First-principles data

[MACE-MPA-0 (machine-learned potential)] AlGaS3 (space group R32) (remark: without LO-TO splitting): highest phonon wavenumber at q = 0 (without LO–TO splitting) = 350 cm⁻¹
[SevenNet-0 (machine-learned potential)] Ba₂SnPbO₆ (space group No. 123): C44 = 63.06 GPa
[DFT (PBE)] HfMoCP (space group No. 156) (remark: doubtful: it includes the strain energy of another functional's geometry): formation enthalpy = -0.48 eV/atom
[r2SCAN meta-GGA] Rb₂AgCrF₆ (space group No. 225): theoretical bandgap energy = 2.77 eV
[WC] ZnAl (space group No. 166), ε_biax = +1% in the (0001) plane: electronic DOS in a window of about ±0.2 eV centered on the Fermi energy = 0.316 states/eV per atom, Fermi-surface average of vF = 14.28 10⁵ m/s
[PET-OMAD-S (machine-learned potential)] YAl2 (space group Fd-3m), +1.5% biaxial strain in the (001) plane: average volume per atom = 20.2 Å³/atom
[HSE06 hybrid DFT] Ta3SbO10 (space group P4mm): theoretical minimum direct energy gap = 3.123 eV
[MACE-MPA-0+D3(BJ) (machine-learned potential)] GdGaAl₂O₆ (space group No. 146) (remark: without LO-TO splitting): highest phonon wavenumber at q = 0 (without LO–TO splitting) = 728 cm⁻¹
[DFT (PBEsol)] Si2GeSn (space group Cm), +0.5% uniaxial strain along [100]: cell length a = 17.80 Å, lattice constant b = 3.993 Å, length of lattice vector c = 8.239 Å, mass per unit volume = 4.330 g/cm³, ⟨dNN⟩ = 2.434 Å, minimum first-shell distance around Si = 2.335 Å
[SevenNet-0 (machine-learned potential)] MgAg₂SiS₄ (space group No. 82): compression modulus = 51 GPa
[PET-MAD-S 1.6 (machine-learned potential)] Al₂PAs (space group No. 156): C44 = 35.85 GPa, Voigt-Reuss-Hill Poisson ratio ν_VRH = 0.253, empirically estimated Vickers hardness = 6.636 GPa, vL (polycrystal) = 6.600 km/s, aggregate shear-wave velocity VS = 3.794 km/s, Debye temperature from elastic constants = 449.5 K
[SevenNet-0+D3(BJ) (machine-learned potential)] YSi₂NbO₈ (space group No. 82): C44 = 66.87 GPa, Voigt-Reuss-Hill Poisson ratio ν_VRH = 0.309, vL (polycrystal) = 7.663 km/s, aggregate shear-wave velocity VS = 4.031 km/s, Debye temperature from elastic constants = 621.1 K
[r2SCAN meta-GGA] HMnO₂ (space group No. 31) (remark: not the ground state): magnetic moment per atom = 1.00 μB/atom
[DFT (PBE)] ilmenite-type LiTaO3 (space group R-3): energy relative to the C2/c phase = -3.68 meV atom⁻¹
[DFT (PBE)] CaHfPd₇Hg₃ (space group No. 6): average volume per atom = 19.6 Å³/atom
[DFT-LDA] RhCo3 (space group Cmmm), +1.6% biaxial strain in the (010) plane: theoretical bandgap energy = 0.00 eV